DFT results

DFT-PBEsol gives tetragonal CaLa2Pd2 in P4/mbm, no. 127 an average volume per atom of 25.9 Å³/atom.
DFT-PBEsol predicts that orthorhombic CaPtH4 in Immm, no. 71 has an E_f of -0.52 eV per atom.
optB88-vdW gives Sb substituting for Ge (site 2 of 3) in Sr2Pd3InGe4 in C222 (1 in 12) (remark: doubtful: it includes the strain energy of another functional's geometry) a substitutional energy of -0.02 eV.
DFT-HSE06 gives a trigonal AgCu4Al3(11-20) slab in P3m1, no. 156 (6.8 Å film) a density of states within about 0.2 eV of the Fermi energy of 0.245 states/eV per atom.
r²SCAN+SOC predicts that AgAlS2 in P3m1 has a calculated widest band gap in the vicinity of the Fermi level of 2.288 eV and a calculated energy separation between the highest filled and lowest empty states of 2.288 eV. Measurements on AgAlS2 (chalcopyrite, I-42d) find a band gap of 3.13 eV.
DFT (LDA) gives a hexagonal Ta2NbVN4(11-20) slab in P-6m2, no. 187 (5.8 Å film) a largest single-site spin moment (m_max) of 0.957 Bohr magnetons.
PET-OMAD-S (machine-learned potential) predicts that a rhombohedral MgHg3SeTe3(11-20) slab in R3m, no. 160 (9.1 Å film) has a surface energy γ of 0.19 J m-2.
optB86b-vdW predicts that monoclinic Ba2In2O5 in C2/m, no. 12 (remark: doubtful) has a reciprocal of the direction-averaged inverse hole effective mass of 1.396 mₑ.